With r2SCAN+SOC, we obtain for a neutral Ir-on-Cu antisite in IrCu2Al3 (P4/mmm) (24-atom cell) an electronic density of states near the Fermi level (within about 0.4 eV) of 0.271 states/eV per atom.

Calculations on Ag₅La (F-43m) with r2SCAN+SOC yield an electronic density of states near the Fermi level (within about 0.4 eV) of 0.486 states/eV per atom.

Calculations on a neutral Al-on-Zn antisite (site 2 of 3) in Ba2Zn4AlSn3 (P-4m2) (30-atom cell) with PBEsol yield an electronic density of states near the Fermi level (within about 0.4 eV) of 0.284 states/eV per atom.

With WC, we obtain for a neutral vacancy on the Hf sublattice (site 1 of 7) in TaHf₇C₆N₂ (Cm) (48-atom cell) an electronic density of states near the Fermi level (within about 0.4 eV) of 0.191 states/eV per atom.

With r2SCAN, we obtain for a neutral Ru interstitial in hcp ruthenium metal (P6₃/mmc) (36-atom cell) an electronic density of states near the Fermi level (within about 0.4 eV) of 0.817 states/eV per atom.

With PBEsol, we obtain for a neutral vacancy on the Cu sublattice in Cu₄TiMg (F-43m) (24-atom cell) an electronic density of states near the Fermi level (within about 0.4 eV) of 0.724 states/eV per atom.

Calculations on ZnAgAu₂ (P4/mmm) with PBEsol yield an electronic density of states near the Fermi level (within about 0.4 eV) of 0.259 states/eV per atom.

With LDA, we obtain for an ultrathin sheet of OsO₂Cl₂ an electronic density of states near the Fermi level (within about 0.4 eV) of 0.722 states/eV per atom.

With SCAN+rVV10, we obtain for a neutral vacancy on the Cu sublattice in Cu₄PdPt₄ (I4/mmm) (27-atom cell) an electronic density of states near the Fermi level (within about 0.4 eV) of 0.810 states/eV per atom.

With PBEsol, we obtain for a Pb substitutional on Ag in ZnCuAgGeTe₄ (I-4) (1 in 4) an electronic density of states near the Fermi level (within about 0.4 eV) of 0.287 states/eV per atom.

Calculations on a Ge substitutional on Al (4-fold site) in Al₃ZnAg₄La₂ (C222) (1 in 9) with HSE06 yield an electronic density of states near the Fermi level (within about 0.4 eV) of 0.511 states/eV per atom.

Calculations on LaNbSi3 (P63/mmc) with HSE06 yield an electronic density of states near the Fermi level (within about 0.4 eV) of 0.327 states/eV per atom.

With r2SCAN+SOC, we obtain for Al₈HfSc₃ (R3m) an electronic density of states near the Fermi level (within about 0.4 eV) of 0.455 states/eV per atom.

With r2SCAN, we obtain for a Sc substitutional on Nb (site 4 of 5) in NbTaC (P3m1) (6.67% Sc) an electronic density of states near the Fermi level (within about 0.4 eV) of 0.353 states/eV per atom.

With MVS, we obtain for L12 Rh₃Ta an electronic density of states near the Fermi level (within about 0.4 eV) of 0.656 states/eV per atom.

Calculations on a Mn substitutional on vanadium in MoVTi₂C₄ (R3m) (1 in 4) with HSE06 yield an electronic density of states near the Fermi level (within about 0.4 eV) of 0.197 states/eV per atom, a spin polarisation of the electronic states near the Fermi level of 4.52 % and a maximum local spin moment of 3.104 μB.

With PBEsol, we obtain for neutral Ta on the Sn site in SnTaTi₂ (P4₂/mmc) (32-atom cell) an electronic density of states near the Fermi level (within about 0.4 eV) of 1.255 states/eV per atom.

With PBEsol, we obtain for a neutral vacancy on the Rh sublattice (5-fold site) in PdRh₃Sr₂Ge₄ (P-4m2) (30-atom cell) an electronic density of states near the Fermi level (within about 0.4 eV) of 0.596 states/eV per atom.

Calculations on Sn₂Ir (Fm-3m) with optB86b-vdW yield an electronic density of states near the Fermi level (within about 0.4 eV) of 0.451 states/eV per atom.

Calculations on Sn₄Ni₃Pt₂ (P3m1) with HISS yield an electronic density of states near the Fermi level (within about 0.4 eV) of 0.304 states/eV per atom.

With optB88-vdW, we obtain for a neutral vacancy on the Si sublattice in Ni₂Pt₂GeSi (P4mm) (24-atom cell) an electronic density of states near the Fermi level (within about 0.4 eV) of 0.468 states/eV per atom.

Calculations on a neutral vacancy on the Pd sublattice (site 2 of 4) in Ag₂Pd₉Fe (P4/mmm) (24-atom cell) with r2SCAN+rVV10 yield an electronic density of states near the Fermi level (within about 0.4 eV) of 0.784 states/eV per atom, a spin polarisation of the electronic states near the Fermi level of -26.22 %, a M_tot per cell of 11.08 μB and a maximum local spin moment of 3.621 μB.

With PBEsol, we obtain for Al₇CdSr₂ (P-4m2) an electronic density of states near the Fermi level (within about 0.4 eV) of 0.248 states/eV per atom.

Calculations on a Nb substitutional on Mo (next to 4 S and 2 Se) in VMoS₃Se (P1) (1 in 4) with r2SCAN+D3(BJ) yield an electronic density of states near the Fermi level (within about 0.4 eV) of 0.400 states/eV per atom, a spin polarisation of the electronic states near the Fermi level of -26.25 %, a M_tot per cell of 3.648 μB and a maximum local spin moment of 0.934 μB.